{"formula": "HfZrO4", "sg": "Pc, No. 7", "case": "Ta-on-Hf substitution, polar orthorhombic phase, Hf and Zr in alternate (001) planes, charge 0, spin 1/2, about C1 symmetry, nucleus: Ta with 7 O at 2.03 to 2.27 Å, part of the defect and with the most spin", "xc": "PBEsol on HSE06 geometries", "remark": "transition-metal guests' couplings missed their lab check; the orbital term is left out, and may be large; the isotropic part lacks core polarization", "tantalum-181 axial hyperfine constant (A∥ − a)/2 [MHz]": -63.3}